Calculations on cubic Bi4Si3Se12 in No. 220 with r²SCAN+rVV10 yield a density of 5.76 g/cm³, a ΔE vs. competing phases of 180 meV per atom and an energy of cohesion of 3.29 eV/atom.